Calculated properties

Compound; Symmetry; Case; Method; Result
WCu intermetallic; #123; under -3% of biaxial strain in the (001) plane; optB88-vdW; density of states within about 0.4 eV of the Fermi energy 0.592 states/eV per atom
SnGe4; C2/m; -; WC; density of states within about 0.4 eV of the Fermi energy 0.054 states/eV per atom
CoNiSi4; P4/mmm; Ge substituting for Si, under -1% of biaxial strain in the (001) plane, 1 in 16; optB88-vdW; density of states within about 0.4 eV of the Fermi energy 0.192 states/eV per atom
HfSn2Te5Se; -; 2D sheet; DFT-LDA; density of states within about 0.4 eV of the Fermi energy 0.356 states/eV per atom
ZrW2 intermetallic; #227; -; revTPSS; density of states within about 0.4 eV of the Fermi energy 0.489 states/eV per atom
bcc Fe; Im-3m; neutral Fe vacancy, 32-atom cell; DFT (PBEsol); "density of states within about 0.4 eV of the Fermi energy 1.020 states/eV per atom; spin polarisation near the Fermi level 27.39 %; M_tot per cell 65.35 Bohr magnetons; largest local magnetic moment (spin contribution) 2.231 Bohr magnetons"
Hf2Zr3NbN6; P3m1; Ta substituting for Zr (site 3 of 3), 16.7% Ta; DFT (PBEsol); density of states within about 0.4 eV of the Fermi energy 0.283 states/eV per atom
CuHf2 intermetallic; #12; -; r2SCAN meta-GGA; density of states within about 0.4 eV of the Fermi energy 0.824 states/eV per atom